Calculated properties

Formula & Symmetry & Functional & Lattice constant a [Å] & Density [g/cm³] & Mean distance to the nearest neighbour [Å] & experiment \\
\hline
cubic PbTiO$_3$ & Pm-3m & DFT (PBEsol) & 3.920 & 8.358 & 2.122 & a = 3.961 Å (cubic perovskite); PbTiO3 (P4mm): density = 7.9 g/cm³ (single crystal) \\